Simulation summary

corundum (Al2O3), Bi incorporated on the Al sublattice, charge -1, spin 1/2, about C3 symmetry, nucleus: Bi with 3 O at 2.14 Å, part of the defect and with the most spin by HSE06 => integrated spin magnetization in the atom's Voronoi volume 0.490 electrons, s-projected spin magnetization within the atom's PAW sphere 0.007 electrons, atomic p spin population ρ_p (PAW sphere) 0.452 electrons, N_d↑ − N_d↓ in the atom's PAW sphere 0.008 electrons
amorphous HfO₂ film with TiN(001) top and bottom electrodes, Ti atom (bonded to 5 N at 2.00 to 2.16 Å and 1 F at 2.17 Å; bonded to the added F; in the electrode's outer plane) at F on O's site (2.0 Å into the amorphous HfO2 from the electrode's outer plane) in a stack by PBEsol ΔSCF on r2SCAN geometries (remark: atoms' shifts narrowly missed their lab check; one small model of the interface; the stack has a lower, rebuilt form) => ΔE_B(Ti 2p) relative to the same atom in the defect-free system -0.16 eV, initial-state Ti 2p binding energy shift relative to the same atom in the defect-free structure -0.16 eV, screening part of the defect-induced Ti 2p core-level shift (same atom, with vs. without the defect) 0.00 eV
bilayer of GaSe-type Ga2SeTe (Te-Ga-Ga-Se from the bottom) on SnSe2 sliding from AbC AbbA to AbC BccB stacking, sites lettered from the bottom, anions in capitals, strained to a common lattice by LDA (remark: not checked against measurements; rough, as the gap is nearly or fully closed) => change in the electrostatic potential offset (upper vacuum plateau minus lower) 36.2 mV, switchable 2D polarization (half the absolute change in out-of-plane dipole moment per unit area) 0.160 pC/m, per-cell sliding energy barrier out of AbC AbbA stacking 28.03 meV per unit cell, area-normalized sliding barrier for sliding away from AbC AbbA stacking 2.219 meV Å⁻², sliding barrier out of AbC BccB stacking 19.84 meV per unit cell, peak interlayer shear stress (out of AbC AbbA stacking) 488 MPa
bare TiSi₂ (001) substrate (C54 phase), C atom (bonded to 3 H and C; one of 4 alike) of intact adsorbed Hf(NEtMe)4, coverage 0.64 per nm² by PBEsol ΔSCF on r2SCAN+rVV10 geometries (remark: its lab check passed, but had no case like this; the thin slab distorts; the surface is metastable, as it has a lower form; the hole is probably overscreened in this small cell) => binding energy of the C 1s photoemission line (zero at the Fermi level, calibrated using one measured line) 285.51 eV
Si–Ge bond cleavage in SiH₂(GeH₃)-GeH₃ (a cluster model of SiGe) by HF₂⁻ in aqueous solution, 1 further explicit water, etchant at 1 mol/L, associative path by PBE0-D3(BJ)/SMD//B3LYP-D4 (remark: this method missed its lab check; with so few waters the separated reactants lie too high, so the etchant seems too reactive) => G(reactant complex) − G(separated reactants) at 25 °C 32.2 kJ/mol, ΔG_TS1 relative to the sum of the isolated reactants (Si–F bond making, T = 25 °C) 71.8 kJ/mol, Gibbs energy of the addition intermediate at 25 °C measured from the isolated reactants 58.3 kJ/mol, G_rel of the second TS (Si–Ge bond rupture with 2 H transfers, 25 °C, isolated reactants = 0) 101.7 kJ/mol, product-complex free energy at 25 °C, referenced to the free reactants -28.3 kJ/mol
monoclinic HfO2 (space group P21/c), S on O's site next to Zr on Hf's site, charge 0, on the O site with 3 Hf at 2.04 to 2.14 Å, atom: Hf with 6 O at 2.04 to 2.33 Å and 1 S at 2.37 Å, 2.4 Å from the defect by r2SCAN => QTAIM atomic charge of Hf in the ground state 2.54 e, shift in the QTAIM atomic charge of Hf from its value in the defect-free crystal -0.11 e
distorted cubic TaN(100) without adsorbates, F atom (bonded to Ta of the surface; F-surface Ta 1.91 Å; one of 3 alike) of reacted hexafluorobutadiene (split into C4F2 (on N and Ta) and 4 × F (on Ta)), coverage 0.65 per nm² by r2SCAN ΔSCF on r2SCAN+rVV10 geometries (remark: not checked against measurements; the thin slab distorts; the surface is metastable, as it has a lower form; the slab is probably too thin, so it may be 0.4 eV off; other products may be lower) => ΔE_B(F 1s) + Φ(adsorbate-free surface), relative to the average over 6 F bonded to C in gaseous C₄F₆ -6.95 eV, initial-state part of the F 1s shift (relative to F bonded to C in gaseous C4F6, a mean over 6 such atoms, after adding the adsorbate-free surface's work function) -3.77 eV, final-state (screening) part of the F 1s shift (relative to F bonded to C in gaseous C4F6, a mean over 6 such atoms, after adding the adsorbate-free surface's work function) -3.18 eV
bare (111)-oriented copper surface, As atom (bonded to 2 H and C, and to Cu of the surface) of intact adsorbed AsH2(tBu), coverage 1.14 per nm² by RPBE ΔSCF on r2SCAN+rVV10 geometries (remark: its lab check passed, but had no case like this; its calibration, in a metal, may not carry over) => binding energy of the As 3d5/2 photoemission line (zero at the Fermi level, calibrated using one measured line) 42.45 eV
gaseous MoCl5(py), name: pentachloro(pyridine)molybdenum by G0W0@ωB97X-D3(BJ)//ωB97X-D3(BJ) (remark: not checked against measurements) => binding energy of occupied level 13, counted from the highest, with levels of like energy grouped 13.5 eV, binding energy of occupied level 14, counted from the highest, with levels of like energy grouped 13.5 eV, binding energy of occupied level 15, counted from the highest, with levels of like energy grouped 13.5 eV, binding energy of occupied level 16, counted from the highest, with levels of like energy grouped 13.7 eV, binding energy of occupied level 17, counted from the highest, with levels of like energy grouped 13.7 eV, binding energy of occupied level 18, counted from the highest, with levels of like energy grouped 14.0 eV
h-BN (space group P6₃/mmc, No. 194), complex of a substitutional carbon impurity at the boron site and a substitutional aluminum impurity at the boron site (CB–AlB), at the measured lattice, charge +1, C1 symmetry by PBEsol => average distance between the defect C atom and 2 neighboring N atoms 1.352 Å
a-InGaZnO (In:Ga:Zn = 1:1:2), O atom (neighbours Zn at 1.99 Å (which has 5 O), In at 2.15 Å (6 O), In at 2.16 Å (5 O); 3.19 Å from the defect) at an O vacancy with one H 3.6 Å away (charge 0; as H on metal; the missing O was bonded to 1 In, 1 Ga and 2 Zn; the metals nearest to the vacant site are In at 2.0 Å, In at 2.0 Å, Zn at 2.1 Å, Ga at 2.6 Å and Zn at 3.3 Å) by LAK on r2SCAN geometries (remark: not checked against measurements; a learned potential made the glass; it may ionize in a larger cell; this form is never the stable one in HSE06) => isotropic component of the ¹⁷O hyperfine tensor -45.6 MHz, principal ¹⁷O hyperfine coupling constant of smallest magnitude -38.4 MHz, ¹⁷O hyperfine coupling A_yy (intermediate-magnitude principal value) -38.6 MHz, largest-magnitude ¹⁷O A-tensor principal component -59.7 MHz
α-cristobalite SiO₂(101) surface with 4.9 single silanol groups/nm², reaction O-H* + O-SiH3* → (O)2SiH2* + H2 (later ligand exchange; following O-H* + SiH3(NiPr2) → O-SiH3* + HNiPr2; the grafted Si is bonded to one O of the surface), 1.63 nm² cell by transition-state theory on rev-vdW-DF2//r2SCAN+rVV10 (remark: r2SCAN+rVV10 missed its lab check on barriers) => log₁₀(k/s⁻¹) for barrier crossing at 100 °C -9.0, log₁₀(k/s⁻¹) for barrier crossing at 200 °C -4.8, log₁₀(k/s⁻¹) for barrier crossing at 300 °C -2.0, log₁₀(k/s⁻¹) for barrier crossing at 400 °C 0.0
a-InGaZnO (In:Ga:Zn = 1:2:1), O atom (bonded to 1 In, 1 Ga and 1 Zn; to 2 In and 1 Ga without the defect; 2.75 Å from the defect) at an O vacancy with two H 2.2 and 4.7 Å away (charge +2; as one H on metal and a hydroxyl; the missing O was bonded to 2 In, 1 Ga and 1 Zn; the metals nearest to the vacant site are Zn at 2.0 Å, Ga at 2.1 Å, In at 2.5 Å, In at 2.9 Å and Ga at 3.2 Å) by r2SCAN (remark: such values missed their lab check; a learned potential made the glass) => C_Q(¹⁷O) 3.55 MHz, quadrupole asymmetry parameter η 0.38
Te-I, interstitial potassium (Kᵢ) by HSE06 + a hydrogenic model with r2SCAN's band mass (remark: an unsure finite-size correction; a lower state may be missing; spin-orbit coupling matters here, and is left out; this method missed its lab check) => (0/+1) donor level above the valence band 0.61 eV, (0/+1) donor level below the conduction band 0.00 eV
galena (PbS), interstitial aluminum (Alᵢ), with the pure elements as reservoirs by rev-vdW-DF2 with HSE06 band edges (remark: a lower state may be missing; not checked against measurements) => E_form (E_F at midgap) 0.16 eV, lowest-formation-energy charge state at midgap 3 e
Al₃Sc (space group Pm3̄m, No. 221), randomly distributed substitutional Si on Al sites, 5.8 per 100 lattice sites, or 8% of the Al sites by PBEsol => typical Si–Si NN distance 3.35 Å, typical d_NN(Si→Sc) 2.79 Å, typical d_NN(Si→Al) 2.84 Å, typical Sc–Sc NN distance 3.97 Å, typical d_NN(Sc→Al) 2.85 Å, typical Al–Al NN distance 2.85 Å
amorphous gallium-zinc oxide (1:2 Ga:Zn), O atom (bonded to 1 Ga and 3 Zn; 3.28 Å from the defect) at interstitial H (charge +1; as a hydroxyl; nearest metals Ga at 2.3 Å, Zn at 2.4 Å, Ga at 2.4 Å, Ga at 2.6 Å and Zn at 2.7 Å) by r2SCAN (remark: not checked against measurements; a learned potential made the glass; without the cell's charged background, about 0.2 eV higher per unit of positive charge; with the core hole its sign may differ) => initial-state oxygen 1s core-electron binding energy minus its mean value in the film without defects 0.37 eV, change in the atom's initial-state O 1s binding energy on introducing the defect 0.39 eV
Ag (space group Fm3̄m, No. 225), one chlorine atom captured by a single vacancy, Cl next to 12 Ag by r2SCAN => minimum Cl-Ag distance 2.97 Å, d(Cl–V_Ag) with the vacancy at the nearest ideal Ag site 0.00 Å
ordered Hf₀.₅Zr₀.₅O₂ (space group Pc, No. 7), substitutional cobalt impurity at the hafnium site (CoHf), polar orthorhombic phase, Hf and Zr in alternate (001) planes, charge 0, spin 5/2, about C1 symmetry, nucleus: Hf with 7 O at 2.01 to 2.35 Å, 3.97 Å from the atom with the most spin by r2SCAN on HSE06 geometries (remark: hardly checked against measurements for such a metal; a lower, rearranged state exists; the isotropic part lacks core polarization) => A_iso(¹⁷⁷Hf) -2.04 MHz, axial part (A∥ − A_iso)/2 of the ¹⁷⁷Hf hyperfine tensor -0.07 MHz
(CH₃)₃CNH₂(a) → CH₃C(CH₂)(CH₃)NH₂(a) + H(a) on Ru(0001) precovered with 1.3 2,3-dimethylbutadiene/nm², 1.59 nm² cell, dmbd: 2,3-dimethylbutadiene by harmonic transition-state theory on r2SCAN+rVV10//rev-vdW-DF2 (remark: the same calculation in rev-vdW-DF2 missed its lab check on clean surfaces' barriers; may be too fast, as any rise to the separated fragments isn't counted) => log10(k_f/s⁻¹) at 200 °C 7.5, log10(k_f/s⁻¹) at 300 °C 8.3, log10(k_f/s⁻¹) at 400 °C 8.9
(2×1)-reconstructed Si(100) carrying one Cl on every dimer atom, etch step (*Si)2(*SiCl)SiCl + Cl(g) → (*Si)(*SiCl)SiCl2 + *Si• (Cl• breaking the Si-Si back bond; biaxially strained by +2%), 1.23 nm² cell by transition-state theory on HSE06-D3(BJ)//r2SCAN+rVV10 (remark: this method missed its lab check on barriers; a barrierless path may exist; semilocal DFT tends to lower or remove radicals' barriers; the saddle may be that of another motion) => log10 of the first-order rate constant in s⁻¹ for reaction of the adsorbed reactant at 25 °C 11.1, log10 of the first-order rate constant in s⁻¹ for reaction of the adsorbed reactant at 250 °C 11.5
gas-phase dissociative electron attachment e⁻ + Y(NEtMe)2(OH) → Y(NEtMe)(OH) + NEtMe⁻ by ωB97M-V//ωB97X-D3(BJ) (remark: not checked against measurements) => thermochemical threshold E_th(0 K) 2.97 eV
amorphous indium-gallium oxide (2:1 In:Ga), O atom (bonded to 3 In at 2.04 to 2.14 Å), defect-free, quenched sample 6 by r2SCAN (remark: such values missed their lab check; a learned potential made the glass) => C_Q(¹⁷O) 5.94 MHz, quadrupole asymmetry parameter η 0.55
AlI₃ adsorbate on Ni₂Al₃(101̄1), Al-terminated by r2SCAN+rVV10//rev-vdW-DF2 (remark: the same calculation in rev-vdW-DF2 missed its lab check; some starts fell apart, so it may be short-lived) => chemisorption or physisorption energy (negative if bound) -3.02 eV, formation energy (reference species: Al(s), HI(g), H₂(g)) -5.86 eV